Calculated properties

| Compound | Space group | System | Functional | Remark | Result |
|---|---|---|---|---|---|
| InGaZnO₄ in the amorphous phase | - | H atom (neighbours In at 1.78 Å (which has 4 O), In at 1.97 Å (4 O); nearest O at 2.46 and 2.54 Å) at an O vacancy holding one H (charge -1; as H on metal; the missing O was bonded to 2 In and 1 Zn; nearest metals In at 2.0 Å, In at 2.1 Å, Zn at 2.4 Å, Ga at 2.8 Å and Ga at 2.9 Å) | r²SCAN | such values missed their lab check, which had only other elements; a learned potential made the glass; metals trap two of the electrons, and in HSE06 such forms are almost never as stable as charge +1 | ²H NMR quadrupolar coupling parameter C_Q 0.072 MHz; quadrupolar asymmetry 0.15 |
| cubic IrAl | Pm3̄m, cubic | free-standing (110) nanofilm (thickness 1.06 nm), 5 atomic planes, ordered array of 7.9 F adatoms per nm² on the upper surface | r²SCAN | not checked against measurements | adsorption energy per F atom relative to ½ F₂ (negative = bound, no ZPE) -3.58 eV |